DFT results

When a Zn atom (neighbours O at 1.92, 1.93, 1.97 and 1.99 Å; nearest metal Ga at 3.14 Å; 2.4 Å from the defect) at interstitial H (charge +1; as a hydroxyl; nearest metals Zn at 2.4 Å, Ga at 2.4 Å, Zn at 2.6 Å, In at 2.7 Å and Ga at 3.3 Å) in amorphous In-Ga-Zn oxide (In:Ga:Zn = 1:1:4) is calculated with r2SCAN meta-GGA (remark: such values missed their lab check; a learned potential made the glass; includes a lasting rearrangement of the glass), the quadrupole coupling C_Q of ⁶⁷Zn is -9.8 MHz and the field-gradient asymmetry η is 0.24.
When a Zn atom (bonded to 4 O at 1.95 to 2.05 Å) in amorphous oxide with a metal composition of In:Ga:Zn = 2:1:3 (pristine, quenched model 3) is calculated with LAK on r2SCAN geometries (remark: such values missed their lab check; a learned potential made the glass), the quadrupole coupling C_Q of ⁶⁷Zn is -17.7 MHz.
We ran r2SCAN meta-GGA on a Zn atom (bonded to 4 O; 3.65 Å from the defect) at an O vacancy holding one H (charge -1; as H on metal; the missing O was bonded to 1 In and 2 Zn; nearest metals Zn at 1.7 Å, Zn at 1.9 Å, In at 2.1 Å, Zn at 3.3 Å and Zn at 3.5 Å) in indium zinc oxide (amorphous, 1 In per 1 Zn) (remark: such values missed their lab check; a learned potential made the glass; it may ionize in a larger cell; metals trap two of the electrons, and in HSE06 such forms are almost never as stable as charge +1) and found that its quadrupole coupling C_Q of ⁶⁷Zn is 27.3 MHz and its field-gradient asymmetry η is 0.38.
We ran r2SCAN meta-GGA on a Zn atom (bonded to 5 O; 3.66 Å from the defect) at an O vacancy holding two H (charge 0; as two H on metals; the missing O was bonded to 2 In and 1 Zn; nearest metals Zn at 1.8 Å, In at 1.9 Å, In at 2.4 Å, In at 3.1 Å and Zn at 3.6 Å) in indium zinc oxide (amorphous, 1 In per 2 Zn) (remark: such values missed their lab check; a learned potential made the glass) and found that its quadrupole coupling C_Q of ⁶⁷Zn is -28.7 MHz and its field-gradient asymmetry η is 0.86.
When a Zn atom (bonded to 5 O; to 4 O without the defect; 3.31 Å from the defect) at an O vacancy with one H 3.2 Å away (charge -1; as H on metal; the missing O was bonded to 1 In, 1 Ga and 2 Zn; the metals nearest to the vacant site are Ga at 1.5 Å, In at 1.9 Å, Zn at 2.2 Å, In at 3.0 Å and In at 3.6 Å) in amorphous oxide with a metal composition of In:Ga:Zn = 2:1:2 is calculated with LAK on r2SCAN geometries (remark: such values missed their lab check; a learned potential made the glass; metals trap two of the electrons, and in HSE06 such forms are almost never as stable as charge +1; the sign means little, as η is near 1), the quadrupole coupling C_Q of ⁶⁷Zn is -5.9 MHz.
We ran r2SCAN with semicore states on a Zn atom (bonded to 4 O at 1.96 to 2.00 Å) in gallium zinc oxide (amorphous, 5 Ga per 1 Zn) (pristine, quenched model 5) (remark: such values missed their lab check; a learned potential made the glass) and found that its quadrupole coupling C_Q of ⁶⁷Zn is -9.2 MHz.
We ran LAK on r2SCAN geometries on a Zn atom (bonded to 4 O; 3.38 Å from the defect) at interstitial H (charge +1; as a hydroxyl; nearest metals Zn at 2.3 Å, Zn at 2.4 Å, Zn at 2.5 Å, Zn at 2.5 Å and Zn at 2.8 Å) in indium zinc oxide (amorphous, 1 In per 5 Zn) (remark: such values missed their lab check; a learned potential made the glass) and found that its quadrupole coupling C_Q of ⁶⁷Zn is 14.3 MHz.
When a Zn atom (neighbours O at 2.03, 2.03, 2.05, 2.06 and 2.11 Å; nearest metal Ga at 2.77 Å; 2.63 Å from the defect) at interstitial H (charge +1; as a hydroxyl; nearest metals Ga at 2.4 Å, Zn at 2.5 Å, Zn at 2.6 Å, Ga at 2.7 Å and Ga at 3.0 Å) in gallium zinc oxide (amorphous, 2 Ga per 1 Zn) is calculated with LAK on r2SCAN geometries (remark: such values missed their lab check; a learned potential made the glass; includes a lasting rearrangement of the glass), the quadrupole coupling C_Q of ⁶⁷Zn is 21.9 MHz and the field-gradient asymmetry η is 0.31.
When a Zn atom (neighbours O at 1.90, 1.94 and 2.09 Å; H at 1.68 Å; nearest metal Zn at 3.04 Å; 1.68 Å from the defect) at an O vacancy holding one H (charge +1; as H on metal; the missing O was bonded to 1 Ga and 3 Zn; nearest metals Zn at 1.7 Å, Zn at 2.3 Å, Zn at 2.5 Å, Zn at 2.6 Å and Ga at 3.3 Å) in gallium zinc oxide (amorphous, 1 Ga per 2 Zn) is calculated with LAK on r2SCAN geometries (remark: such values missed their lab check; a learned potential made the glass; includes a lasting rearrangement of the glass; the sign means little, as η is near 1), the quadrupole coupling C_Q of ⁶⁷Zn is -19.8 MHz and the field-gradient asymmetry η is 0.98.
We ran LAK on r2SCAN geometries on a Zn atom (bonded to 4 O; 2.46 Å from the defect) at interstitial H (charge +1; as a hydroxyl; nearest metals Zn at 2.5 Å, Ga at 2.5 Å, Zn at 2.5 Å, Zn at 2.6 Å and Zn at 2.7 Å) in gallium zinc oxide (amorphous, 1 Ga per 5 Zn) (remark: such values missed their lab check; a learned potential made the glass) and found that its quadrupole coupling C_Q of ⁶⁷Zn is 25.1 MHz.
We ran r2SCAN meta-GGA on a Zn atom (bonded to 5 O; 2.69 Å from the defect) at an O vacancy holding two H (charge +2; as one H on metal and a hydroxyl; the missing O was bonded to 3 In and 1 Zn; nearest metals In at 2.2 Å, In at 2.4 Å, Zn at 2.5 Å, In at 3.1 Å and In at 3.2 Å) in amorphous In-Ga-Zn oxide (In:Ga:Zn = 1:3:6) (remark: such values missed their lab check; a learned potential made the glass) and found that its quadrupole coupling C_Q of ⁶⁷Zn is 17.3 MHz and its field-gradient asymmetry η is 0.46.
We ran LAK on r2SCAN geometries on a Zn atom (bonded to 4 O at 1.94 to 2.03 Å) in indium zinc oxide (amorphous, 1 In per 3 Zn) (pristine, quenched model 7) (remark: such values missed their lab check; a learned potential made the glass) and found that its quadrupole coupling C_Q of ⁶⁷Zn is -11.0 MHz.
When a Zn atom (with a share of the trapped electrons; neighbours O at 1.94, 1.99 and 2.08 Å; nearest metal Zn at 2.43 Å; 4.3 Å from the defect) at an O vacancy holding one H (charge -1; as H on metal; the missing O was bonded to 2 Ga and 2 Zn; nearest metals Ga at 1.8 Å, Zn at 2.2 Å, Ga at 2.4 Å, Zn at 3.3 Å and Ga at 3.6 Å) in amorphous In-Ga-Zn oxide (In:Ga:Zn = 1:3:2) is calculated with HSE06 on r2SCAN geometries (remark: such values missed their lab check; a learned potential made the glass; metals trap two of the electrons, and in HSE06 such forms are almost never as stable as charge +1; the sign means little, as η is near 1), the quadrupole coupling C_Q of ⁶⁷Zn is -14.9 MHz and the field-gradient asymmetry η is 0.91.
We ran LAK on r2SCAN geometries on a Zn atom (bonded to 4 O; 2.93 Å from the defect) at an O vacancy holding one H (charge -1; as H on metal; the missing O was bonded to 2 Ga and 1 Zn; nearest metals Ga at 1.2 Å, Ga at 1.7 Å, Zn at 2.7 Å, Ga at 3.5 Å and Zn at 3.6 Å) in gallium zinc oxide (amorphous, 1 Ga per 1 Zn) (remark: such values missed their lab check; a learned potential made the glass; metals trap two of the electrons) and found that its quadrupole coupling C_Q of ⁶⁷Zn is 18.6 MHz.
When a Zn atom (bonded to 5 O; to 3 O without the defect; 2.26 Å from the defect) at an O vacancy with one H 4.6 Å away (charge +1; as H on metal; the missing O was bonded to 1 In and 3 Zn; the metals nearest to the vacant site are Zn at 1.9 Å, Zn at 2.3 Å, In at 2.6 Å, Zn at 2.9 Å and Ga at 3.2 Å) in amorphous InGaZnO4 (cooled at 270 K/ps) is calculated with r2SCAN meta-GGA (remark: such values missed their lab check; a learned potential made the glass; includes a lasting rearrangement of the glass), the quadrupole coupling C_Q of ⁶⁷Zn is 28.1 MHz and the field-gradient asymmetry η is 0.57.
When a Zn atom (bonded to 5 O and 1 H; to 5 O without the defect; 1.96 Å from the defect) at interstitial H (charge -1; as H on metal; nearest metals Zn at 1.7 Å, Zn at 2.0 Å, In at 2.4 Å, In at 2.8 Å and Ga at 3.6 Å) in amorphous oxide with a metal composition of In:Ga:Zn = 2:3:1 is calculated with r2SCAN meta-GGA (remark: such values missed their lab check; a learned potential made the glass; usually not the lowest form at this charge; includes a lasting rearrangement of the glass), the quadrupole coupling C_Q of ⁶⁷Zn is 18.0 MHz and the field-gradient asymmetry η is 0.10.